junction between Mg<sub>0.6875</sub>Cd<sub>0.3125</sub>S and Zn<sub>0.8125</sub>Cd<sub>0.1875</sub>S<sub>0.375</sub>Se<sub>0.625</sub>, strained to GaAs (001)
functional: HSE06 + SOC
electron barrier from the first layer into the second: -0.200 eV
hole barrier from the first layer into the second: -0.994 eV
computed first layer's gap: 3.526 eV
computed second layer's gap: 2.332 eV

junction between Ga<sub>0.25</sub>Al<sub>0.75</sub>P and gallium arsenide, strained to GaAs (001)
functional: HSE06 + SOC
electron barrier from the first layer into the second: 0.202 eV
hole barrier from the first layer into the second: -0.746 eV
computed first layer's gap: 1.848 eV
computed second layer's gap: 1.304 eV